{"compound": "amorphous SiBCN containing 8 atomic percent hydrogen (modeled as Si28B24N54C8H10)", "system": "one Ne atom, bottleneck geometry for a single cell: centre to nearest atom of the empty glass 1.85 Å, ring composition 4 Si, 3 B and 7 N, shortest guest–glass separation Ne···N 2.25 Å", "method": "r2SCAN on r2SCAN+rVV10 geometries", "remark": "not checked against measurements; the glass is a bond-switching model", "activation energy for permeation, from the gas phase to the top of the easiest path through the glass [eV]": 1.73, "activation energy for diffusion, from the most stable site to the top of the easiest path through the glass [eV]": 1.78}
{"compound": "hcp Sr", "method": "RPBE", "cell length a [angstrom]": 4.353, "lattice parameter c [angstrom]": 7.157, "experimental value": "a = 4.32, c = 7.06 Å (hcp, higher-temperature allotrope)"}
{"compound": "rock salt Al0.83Sc0.17N with Y on 4.17% of the cation sites", "system": "stress-free, one quasi-random Al38Sc8Y2N48 cell", "method": "LDA", "remark": "not checked against measurements", "cell length a [angstrom]": 4.143}
{"compound": "InGaZnO4 with an amorphous structure", "system": "In atom (bonded to 4 O at 2.06 to 2.19 Å), sample 6, generated by quenching, no defect introduced", "method": "r2SCAN with semicore states", "remark": "such values missed their lab check, which had only other elements; a learned potential made the glass; the sign means little, as η is near 1", "C_Q(¹¹⁵In) [MHz]": -323}